At the DFT-PBE level, the (100) face of monoclinic Ru₃Co₄ (C2/m) (thickness t = 8.2 Å) shows a work function of 4.72 eV. According to DFT-PBEsol, a film, in (100) orientation, of TaAl₃ (t ≈ 8 Å, outermost Al atoms replaced with Cu) has a work function of 4.05 eV. At the DFT (LDA) level, the (100) surface of TiNbO4 (Imm2) (3.9 Å film) shows a work function of 3.90 eV. At the DFT-PBE level, the (010) surface of WMoSi4 (Pmmn) (7.9 Å film) shows a work function of 4.48 eV.